Calculated properties

| formula | case | functional | remark | Xe 3d5/2 chemical shift referenced to the xenon atom bonded to 2 F in the free XeF2 molecule [eV] | initial-state contribution to the xenon 3d5/2 chemical shift from xenon with 2 bonded fluorine neighbours in XeF2 vapour [eV] | Xe 3d5/2 core-level shift minus its initial-state part, relative to Xe bonded to 2 F in gas-phase XeF2 [eV] |
|---|---|---|---|---|---|---|
| a-HfO2 with F coverage of 6.7 nm⁻² | Xe atom (no bond to the surface) of reacted XeF2 (split into Xe (with no bond to the surface) and 2 × F (on Hf)), 0.84 nm⁻² coverage | r2SCAN ΔSCF on r2SCAN+rVV10 geometries | not checked against measurements; one small patch, and a learned potential made the glass; the surface is metastable, as it has a lower form; other products may be lower | -4.46 | -3.54 | -0.92 |